DFT results

Q: What does r2SCAN+rVV10 give for the reaction Ru(tmm)(CO)3 → Ru(tmm)(CO)2* + CO* (Ru(tmm)(CO)3 = tricarbonyl(trimethylenemethane)ruthenium) at a full inhibitor layer of aniline (bound by aniline → C6H6N* + ½ H2; 3.9 per nm²), less one molecule per cell, on bare Cu(100) (1.01 nm² cell) (remark: not checked against measurements; the inhibitors move aside, over an unknown barrier)?
A: The ΔE_rxn (separated reactants → adsorbed products) is -0.17 eV.

Q: What does HSE06-D3(BJ)//r2SCAN+rVV10 give for the reaction O-H* + Hf(NMe2)4 → O-Hf(NMe2)3* + HNMe2 (Hf(NMe2)4 = tetrakis(dimethylamido)hafnium) at a full inhibitor layer of butanoic acid (bound by nPrCOOH + OH* → C4H7O2* + H2O; 5.0 per nm²), less one molecule per cell, on amorphous HfO2 with 6.7 OH per nm² (1.19 nm² cell) (remark: not checked against measurements; a surface atom is drawn up, over an unknown barrier; one patch of a glass that a learned potential made)?
A: The ΔE_rxn (separated reactants → adsorbed products) is -0.57 eV and the reaction energy to the fully separated products, referenced to the separated reactants is -0.25 eV.